monoclinic CaNi3ZnAl intermetallic (P2/m, no. 10) ([100] axis strained uniaxially by -1.5%) was studied in r²SCAN (remark: without LO-TO splitting), where its highest-frequency Γ mode without LO–TO splitting equals 374 cm-1.
Within GGA-PBEsol, orthorhombic InNaSeTe (I2_12_12_1, no. 24) (remark: without LO-TO splitting) is found to have a highest-frequency Γ mode without LO–TO splitting of 206 cm-1.
Within rMS-RPBEl, tetragonal MgZr2Sn intermetallic (P4/mmm, no. 123) is found to have a volume per atom of 21.8 Å³/atom.
Within GAM, tetragonal lithium silver indium sulfide (LiAgIn2S4) (I-4, no. 82) is found to have a calculated E_gap of 1.68 eV.
Within GGA-PBEsol, cubic Cd4OS3 (P-43m, no. 215) is found to have an electron effective mass m* of 0.05 mₑ.
rhombohedral Mg2SeTe3Zn2 (R3m, no. 160) ([11-20] axis strained uniaxially by -2%) was studied in GGA-PBEsol, where its volume per atom equals 28.6 Å³/atom.
rhombohedral vanadium lead oxide (VPbO2) (R-3m, no. 166) ([11-20] axis strained uniaxially by +2%) was studied in GGA-PBEsol, where its lattice parameter c equals 20.67 Å, its density ρ equals 8.451 g/cm³, its mean nearest-neighbour (NN) spacing equals 2.128 Å, its minimum first-shell distance around Pb equals 2.488 Å, its maximum first-shell bond length around lead equals 2.488 Å and its average strain perpendicular to the loading direction equals -0.924 %.
Within r²SCAN, trigonal As2C2Nb3Ta (P3m1, no. 156) (at the lattice parameters of TaNb3C2P2) (remark: without LO-TO splitting) is found to have a highest-frequency Γ mode without LO–TO splitting of 653 cm-1.
chalcopyrite CuInSe2 (I-42d) was studied in r2SCANh, where its calculated lowest direct band-gap energy E_dir equals 0.633 eV. Experiment gives it a band gap of 1.04 eV (chalcopyrite).
Within GGA-PBEsol, orthorhombic manganese boride (MnB4) (Pnnm, no. 58) (remark: without LO-TO splitting) is found to have a highest-frequency Γ mode without LO–TO splitting of 967 cm-1.
monoclinic ordered Mg0.5Hg0.5S (C2/m, no. 12) was studied in r²SCAN, where its electron effective mass m* equals 0.46 mₑ.
Be2SSe (P-4m2) (at 4 GPa) was studied in r²SCAN (remark: without LO-TO splitting), where its highest-frequency Γ mode without LO–TO splitting equals 657 cm-1.
Within r²SCAN, monoclinic ordered GaP0.25Sb0.75 (Cm, no. 8) ((001) plane strained biaxially by -1.6%) is found to have a volume per atom of 26.0 Å³/atom.
Within PET-MAD-S 1.6 (machine-learned potential), tetragonal ScRhCu2 intermetallic (P4/mmm, no. 123) is found to have a volume per atom of 14.0 Å³/atom.
NaCa4B3N6 (Im-3m) was studied in rVV10, where its electron effective mass m* equals 0.40 mₑ.
Within PET-OMAD-S (machine-learned potential), rhombohedral Pb3SeSnTe3 (R3m, no. 160) is found to have an E_f of -0.39 eV atom⁻¹.
Within r²SCAN, rhombohedral lutetium rhodium germanide (Lu2Rh3Ge) (R-3m, no. 166) is found to have a volume per atom of 17.0 Å³/atom.
orthorhombic barium silver arsenide (BaAg2As4) (Fddd, no. 70) was studied in r²SCAN, where its shear modulus (VRH average) equals 9.84 GPa, its E_Hill equals 27.07 GPa, its Hill-averaged Poisson ratio equals 0.375, its polycrystalline longitudinal sound velocity equals 2.842 km/s, its v_t (polycrystal) equals 1.271 km/s and its Debye temperature (elastic) equals 145.2 K.
Within PET-OMAD-S (machine-learned potential), TaNbAsSb (Pc) (remark: without LO-TO splitting) is found to have a highest-frequency Γ mode without LO–TO splitting of 295 cm-1.
hexagonal Ag5Sn intermetallic (P-62m, no. 189) was studied in r2SCAN+D3(BJ), where its volume per atom equals 17.8 Å³/atom.
K2MgZnSTe2 (Cm) was studied in rSCAN, where its calculated E_gap equals 2.62 eV.
Within rev-vdW-DF2, rhombohedral ordered Sn0.5Ge0.2Si0.3 (R3m, no. 160) (at 1 gigapascals) is found to have a N(E) within ~0.2 eV of E_F of 0.174 states/eV per atom.
Within optB86b-vdW, trigonal lithium rhodium telluride (LiRhTe2) (P-3m1, no. 164) is found to have an E_f of -0.60 eV atom⁻¹.
Within GGA-PBEsol, antifluorite CMg2 ((110) plane strained biaxially by +1.5%) (remark: doubtful) is found to have a low-frequency dielectric constant of 17.6.
Within r2SCAN+SOC, rhombohedral potassium silver antimonide (K3Ag3Sb2) (R-3m, no. 166) is found to have an electron effective mass m* of 0.28 mₑ.
Zn2Ge2P3Bi (C2) was studied in N12-SX, where its volume per atom equals 22.1 Å³/atom.
Within r²SCAN, tetragonal lead tin sulfide (Pb3SnS4) (P4/mmm, no. 123) (remark: doubtful: the gap is so narrow that the bands may be crossed or inverted) is found to have a calculated lowest direct band-gap energy E_dir of 0.090 eV.
Within MS1, monoclinic ordered In0.5Al0.5Te (Cm, no. 8) is found to have an electron effective mass m* of 0.30 mₑ.
Within MN12-SX, monoclinic Hf3S6Se2Ta (C2/m, no. 12) is found to have a calculated E_gap of 0.00 eV.
HfTiTaPd (P4mm) was studied in SevenNet-0 (machine-learned potential) (remark: doubtful: it relaxed to a cell whose proportions differ from the given one's by over 8%), where its lowest zone-centre optic mode frequency (negative when imaginary) equals 79.13 cm-1.
ScB4N5 (I-4m2) (on the lattice of AlB4N5) was studied in SG4, where its N(E) within ~0.2 eV of E_F equals 0.106 states/eV per atom.
Within DFT-LDA, rhombohedral yttrium scandium oxide (YScO3) (R3c, no. 161) (remark: doubtful: it includes the strain energy of another functional's geometry) is found to have an E_f of -3.95 eV atom⁻¹.